{"compound": "tetragonal ordered Hf0.75Ti0.25N", "space_group": "I4/mmm, tetragonal", "system": "+2.4% (001) biaxial strain, out-of-plane dimension fixed", "method": "DFT (PBE)", "average nearest-neighbor distance [angstrom]": 2.237, "minimum first-shell distance around N [angstrom]": 2.236, "longest N–X distance (X = first-shell neighbor) [angstrom]": 2.295}
{"compound": "trigonal ordered CdS0.25Se0.75", "space_group": "P3m1, trigonal", "method": "DFT (r2SCAN)", "ΔHf [eV per atom]": -0.77}
{"compound": "rhombohedral ordered Na0.5Li0.5TaO3", "space_group": "R32, rhombohedral", "method": "DFT (PBEsol)", "unit-cell edge length a [angstrom]": 5.358, "lattice parameter c [angstrom]": 13.63, "density ρ [g cm⁻³]": 7.171, "average nearest-neighbor distance [angstrom]": 2.021}
{"compound": "orthorhombic ordered In0.5Al0.5Sb", "space_group": "Ima2, orthorhombic", "method": "DFT (PBEsol)", "ΔHf [eV per atom]": -0.08}
{"compound": "TaMoTe4", "system": "two-dimensional crystal", "method": "DFT (PBE)", "work function [eV]": 4.96}
{"compound": "rhombohedral ordered MgGe0.5Si0.5O3", "space_group": "R3, rhombohedral", "method": "HSE06@PBE", "calculated band gap Eg [eV]": 6.69}
{"compound": "Mg2CdZn3O6", "space_group": "Cm", "system": "+1% biaxial strain in the (001) plane, other dimensions held", "method": "DFT (PBEsol)", "CBM effective mass [m₀]": 0.18}
{"compound": "FeTaP2I2", "space_group": "P-6m2", "method": "DFT (LDA)", "electronic density of states near the Fermi level (within about 0.2 eV) [states/eV per atom]": 0.642, "spin polarization near the Fermi level [%]": -20.18, "largest local magnetic moment (spin contribution) [μB]": 1.049}
{"compound": "trigonal ordered Hf0.5Zr0.5S2", "space_group": "P-3m1, trigonal", "system": "biaxial ε∥ = +1.5%, (0001) plane", "method": "PBE+D3(BJ)", "relative change in the (0001) interplanar spacing [%]": -0.614}
{"compound": "trigonal In4GaAlSb6", "space_group": "P3m1, trigonal", "method": "PET-OMAD-S (machine-learned potential)", "ΔHf [eV per atom]": -0.07}
{"compound": "trigonal ordered ZnSe0.5Te0.5", "space_group": "P3m1, trigonal", "system": "+2% uniaxial deformation along [0001]", "method": "Stillinger-Weber (force field)", "remark": "without LO-TO splitting", "highest-frequency Γ mode without LO–TO splitting [1/cm]": 312}
{"compound": "trigonal Cs4RhPtF12", "space_group": "P-3m1, trigonal", "method": "DFT (PBE)", "C44 [GPa]": 4.79, "largest local magnetic moment (spin contribution) [μB]": 0.545}
{"compound": "trigonal Li2SnGa2As", "space_group": "P3m1, trigonal", "method": "DFT (PBEsol)", "electronic density of states near the Fermi level (within about 0.2 eV) [states/eV per atom]": 0.292}
{"compound": "pyrophanite (MnTiO3)", "method": "DFT (LDA)", "largest local magnetic moment (spin contribution) [μB]": 4.029, "experiment": "ordered moment 4.55 μB (trigonal, for Mn, 4.2 K)"}
{"compound": "beta-brass (CuZn)", "space_group": "Pm-3m", "method": "optB88-vdW", "K0 [GPa]": 110, "experiment": "bulk modulus 116 GPa"}
{"compound": "Ag2MgGeS4", "space_group": "Ama2", "method": "DFT (PBEsol)", "ΔHf [eV per atom]": -0.53}